Computed values

According to HSE06 on r²SCAN+rVV10 geometries, a free-standing (110) slab of tetragonal (P42/nmc) ZrO2 with 6 cation layers (indexed on a 3.6 × 3.6 × 5.2 Å cell, with 2 HCl taken up on each face per 26 Å² cell) (remark: not checked against measurements; it may have no barrier to the lower form; sensitive to the arrangement of H; only metastable) has an abs. face-to-face vacuum-level offset of 0.01 eV and a ΔIP vs. bare film (bulk VBM reference, mean of both surfaces) of 0.90 eV.
At the r²SCAN+rVV10 level, a free-standing (100) film of 6 cation layers cut from polar orthorhombic (Pca21) HfO2 (polar axis c, with 1 HF taken up on each face per 25 Å² cell) (remark: not checked against measurements; sensitive to the arrangement of H) shows an abs. face-to-face vacuum-level offset of 0.00 eV and a ΔIP vs. bare film (bulk VBM reference, mean of both surfaces) of 0.04 eV.
According to r²SCAN on r²SCAN+rVV10 geometries, a free-standing (101) slab of tetragonal (P42/nmc) Hf0.5Zr0.5O2 with 5 cation layers (indexed on a 3.6 × 3.6 × 5.2 Å cell, Hf and Zr in alternate planes, with 1 HCl taken up on each face per 45 Å² cell) (remark: not checked against measurements; sensitive to the arrangement of H) has an abs. face-to-face vacuum-level offset of 0.01 eV.